Formula, Space group, Method, Result
Sr2BN2Cl, Pnma, DFT (r2SCAN), percent a-axis strain at 1% volumetric strain 0.34; axial strain εb (%) at a volume strain of 1% 0.40; linear strain along c (%) per 1% increase in volume 0.26
Sn2O3, "R-3, no. 148", r2SCAN+rVV10, percent a-axis strain at 1% volumetric strain 0.05; linear strain along c (%) per 1% increase in volume 0.89
Mg14MnVO16, P4/mmm, r2SCAN+U, percent a-axis strain at 1% volumetric strain 0.33; linear strain along c (%) per 1% increase in volume 0.33
Tb6FeSb2, "P-62m, no. 189", r2SCAN+rVV10, percent a-axis strain at 1% volumetric strain 0.29; linear strain along c (%) per 1% increase in volume 0.43
wurtz-stannite Li2CdSiS4, -, DFT (r2SCAN), percent a-axis strain at 1% volumetric strain 0.24; axial strain εb (%) at a volume strain of 1% 0.45; linear strain along c (%) per 1% increase in volume 0.31
MoF3, "R-3c, no. 167", r2SCAN+U, percent a-axis strain at 1% volumetric strain 0.57; linear strain along c (%) per 1% increase in volume -0.14
ordered MgSe0.8S0.2, "Immm, no. 71", DFT (r2SCAN), percent a-axis strain at 1% volumetric strain 0.33; axial strain εb (%) at a volume strain of 1% 0.33; linear strain along c (%) per 1% increase in volume 0.33
Gd5Pb3, "P63/mcm, no. 193", DFT (r2SCAN), percent a-axis strain at 1% volumetric strain 0.29; linear strain along c (%) per 1% increase in volume 0.43